Calculated properties

cubic Laves phase YbCo$_2$, +1% biaxial strain in the (001) plane by PBEsol => density 11.17 g/cm^3, mean nearest-neighbor separation 2.609 angstrom, shortest Yb–neighbor distance in the first coordination shell 2.879 angstrom, first-shell Yb bond distance (max.) 3.040 angstrom, strain along the (001) plane normal -1.259 %
lithium thiogallate [I-42d] by r2SCAN => density 2.926 g/cm^3; vs observed: LiGaS2 (Pna21): density 2.94 g/cm³ (calculated X-ray density)
ordered AgInTe$_{0.5}$Se$_{1.5}$ [C2] by r2SCAN => density 5.699 g/cm^3, mean nearest-neighbor separation 2.648 angstrom, a 13.56 angstrom, unit cell dimension b 6.208 angstrom, lattice parameter c 6.277 angstrom, lattice parameter β (conventional cell) 116.8 deg
RbLiI2 [Cmcm] by r2SCAN => density 3.579 g/cm^3, mean nearest-neighbor separation 3.003 angstrom, a 4.734 angstrom, unit cell dimension b 16.23 angstrom, lattice parameter c 8.365 angstrom, average of the 2 shortest interatomic distances from the I site 2.773 angstrom
Li$_2$CdGeS$_3$Se [Cm] by HSE06 => density 3.531 g/cm^3, mean nearest-neighbor separation 2.330 angstrom, a 7.965 angstrom, unit cell dimension b 7.885 angstrom, lattice parameter c 6.843 angstrom, lattice parameter β (conventional cell) 125.0 deg
Pb$_6$ZnS$_2$Se$_5$ [R3m] by r2SCAN => density 6.059 g/cm^3, mean nearest-neighbor separation 2.736 angstrom, a 4.101 angstrom, lattice parameter c 99.80 angstrom, average of the 4 shortest interatomic distances from the Pb site 2.977 angstrom
HgGaSTe [P-3m1] by r2SCAN+D3(BJ) => density 7.027 g/cm^3, mean nearest-neighbor separation 2.535 angstrom, a 3.584 angstrom, lattice parameter c 18.27 angstrom, average of the 4 shortest interatomic distances from the Hg site 2.869 angstrom
AgInP$_2$Se$_5$S [P1] by HSE06+D3 => density 4.737 g/cm^3, mean nearest-neighbor separation 2.263 angstrom, a 6.414 angstrom, unit cell dimension b 6.443 angstrom, lattice parameter c 7.239 angstrom, average of the 6 shortest interatomic distances from the In site 2.744 angstrom